Compound & Symmetry & Case & Theory & Remark & Calculated band gap [eV] \\
\hline
Cu2LiS3SeTa & Cm, monoclinic & - & HSE06 & - & 2.79 \\
Mn3Al3SiGe2 & Fmm2 & - & TM & - & 0.60 \\
I2S2Zr & C2/m, monoclinic & atomically thin sheet, 4 layers thick & r2SCAN+D3(BJ)-ATM & - & 1.64 \\
CoO6Sr2Tc & I4/m, tetragonal & (100) facet, 10.9 Å thick film & HISS & not the ground state & 2.24 \\
Ca2LaZn3 & P4/mmm, tetragonal & (110) facet, 10.2 Å thick film & r2SCAN+SOC & - & 0.00 \\
TiNb5Mo6 & Immm & (001) surface, 20.3 Å film & vdW-DF3-opt2 & - & 0.00 \\
BaH4S2Sr3 & Cm, monoclinic & - & SOGGA11-X & - & 4.57 \\
Ge2HfNi2 & I4/mmm, tetragonal & (100) facet, 7.6 Å thick film & r2SCAN+rVV10 & - & 0.00 \\
In2AlGa3N6 & Pm & - & HSE06 & - & 1.98 \\
CaGaI3 & C2/m & (110) surface, 19.4 Å film & HSE06 & - & 3.78 \\
Ca3CuRh & Pmmn, orthorhombic & - & r2SCAN & - & 0.00 \\
NiP2W & P6_3/mmc, hexagonal & (10-10) facet, 14.4 Å thick film & HSEsol & - & 0.00 \\
As4Ba3Mg2 & C2/m, monoclinic & (010) facet, 9.1 Å thick film & r2SCAN & - & 0.26 \\
UN2 & Fm-3m & (111) surface, 9.0 Å film & r2SCAN & - & 1.01 \\
Cl5LiPbSn & P1, triclinic & - & HSE06 & - & 3.60 \\
LaNb2O6 & C2/m, monoclinic & (110) facet, 14.7 Å thick film & HSE06 & - & 1.45 \\